## As2 C3 Y8 (C2/m, No. 12)
r²SCAN results
4d-projected local density of states at the Fermi level per eV per yttrium atom: 0.60
2p-projected local density of states at the Fermi level per eV per carbon atom: 0.085
4s-projected local density of states at the Fermi level per eV per arsenic atom: 0.011
4p-projected local density of states at the Fermi level per eV per arsenic atom: 0.11

## La8Ru3Rh (Cm)
r²SCAN results
5d-projected local density of states at the Fermi level per eV per lanthanum atom: 0.76
4f-projected local density of states at the Fermi level per eV per lanthanum atom: 0.057
4d-projected local density of states at the Fermi level per eV per ruthenium atom: 0.15
4d-projected local density of states at the Fermi level per eV per rhodium atom: 0.11